Calculated properties

Formula  Symmetry  Theory  Remark  Highest-frequency Γ mode without LO–TO splitting [cm-1]
LaTi₂Al₄  I4/mmm  HSE06  without LO-TO splitting  313